Computed values

r2SCAN+rVV10 gives HgAl₂Te₃Se (space group No. 1) a V_zz(Se) of -14.6 ×10²¹ V/m² and a quadrupole asymmetry parameter for selenium of 0.31.